{"compound": "FePd3", "space_group": "C2/m", "method": "AM05", "density of states within about 0.4 eV of the Fermi energy [states/eV per atom]": 0.895, "spin polarization near the Fermi level [%]": -38.40, "largest atomic spin magnetic moment [Bohr magnetons]": 3.327, "measured": "FePd3 (Cu3Au type, Pm-3m): ordered moment 2.7 μB (for Fe)"}
{"compound": "CdCN2", "space_group": "R-3m", "system": "V substituting for Cd, 25% V", "method": "DFT-r2SCAN", "total spin moment ms of the cell [Bohr magnetons]": 3, "largest atomic spin magnetic moment [Bohr magnetons]": 2.418}